Within DFT-PBEsol, SrInP in P3m1 is found to have an elastic Debye temperature θ_D of 257.4 K.
AlBN2 in P-4m2 was studied in DFT (r2SCAN), where its atomic volume equals 8.1 Å³/atom.